LDA predicts that 2L H-MoTe$_2$ (parallel, AbA BcB) (site order bottom to top, uppercase = anion, symmetric double-gate doping, T$_{el}$ = 300 K, fixed ions, ΔV = V$_{vac}$(top) − V$_{vac}$(bottom), each extrapolated to the midplane of the outermost atoms) (remark: the same calculation in r2SCAN+rVV10 missed its lab check) has a ΔV at n$_e$ = 3×10¹³ cm⁻² of -40.0 mV.

rev-vdW-DF2 gives a parallel bilayer of InSe in AbbA BccB stacking (sites lettered from the bottom, anions in capitals, doped by two symmetric gates, carriers at 300 K, atoms held fixed, steps are vacuum above minus below, each extrapolated to the plane midway between the outermost atoms) (remark: the same calculation in r2SCAN+rVV10 missed its lab check) a ΔV at n$_e$ = 3×10¹³ cm⁻² of -18.0 mV.

rev-vdW-DF2 predicts that WS$_2$ (3 layers, stacking AbA/CaC/AbA) (site order bottom to top, uppercase = anion, symmetric double-gate doping, T$_{el}$ = 300 K, fixed ions, ΔV = V$_{vac}$(top) − V$_{vac}$(bottom), each extrapolated to the midplane of the outermost atoms) (remark: the same calculation in r2SCAN+rVV10 missed its lab check) has a ΔV at n$_e$ = 3×10¹³ cm⁻² of 0.0 mV.

r²SCAN+rVV10 predicts that an antiparallel bilayer of PtS2 in AbC AcB stacking (sites lettered from the bottom, anions in capitals, doped by two symmetric gates, carriers at 300 K, atoms held fixed, steps are vacuum above minus below, each extrapolated to the plane midway between the outermost atoms) (remark: this method missed its lab check) has a ΔV at n$_e$ = 3×10¹³ cm⁻² of 59.6 mV.